antiperovskite Ni3ZnC
functional: DFT (LDA)
volume: 10.0 Å³ per atom

PdNi2Si6 in I4/mmm, under 4.5 GPa
functional: DFT-PBEsol
volume: 13.6 Å³ per atom

Sn2GeSi3N8 in Pm, -2% biaxial strain in the (010) plane
functional: DFT-PBE
volume: 12.4 Å³ per atom

GaAl2N3 in Cm
functional: MACE-MPA-0 (machine-learned potential)
volume: 11.0 Å³ per atom